Calculated properties

When hexagonal TiCu (P-6m2, no. 187) is calculated with DFT-PBEsol, the lattice constant a is 2.649 Å, the lattice constant c is 4.527 Å, the density is 6.724 g/cm³, the mean distance to the nearest neighbour is 2.649 Å and the shortest distance from Cu to another atom is 2.649 Å. Measurements on TiCu (amorphous) find a density of 6.25 g/cm³.

We ran DFT-PBE on monoclinic ZrNbRu2Si2 (Pm, no. 6) (+2% [100] uniaxial strain) and found that its lattice constant a is 6.737 Å, its lattice constant b is 3.695 Å, its lattice constant c is 11.23 Å, its density is 7.881 g/cm³, its mean distance to the nearest neighbour is 2.552 Å and its shortest distance from Nb to its first shell of neighbours is 2.652 Å.